Computed values

With optB88-vdW//rev-vdW-DF2, we obtain for the reaction Si3H8* + Cl* → SiH3SiH2SiH2* + HCl* on Si-terminated ZrSi2(021) (axes c < a < b) (remark: the same calculation in rev-vdW-DF2 missed its lab check; a pose with a barely broken bond is lower; a lower minimum lies just before the saddle; probably too high; only an estimate, as no saddle converged; further bonds break past the saddle) an activation barrier from reactants adsorbed at infinite separation of 1.04 eV.

Calculations on the CH₃C* + O* → CH₂C* + OH* step on the (111) surface of Rh with rev-vdW-DF2 (remark: this method missed its lab check) yield an activation barrier from reactants adsorbed at infinite separation of 1.47 eV.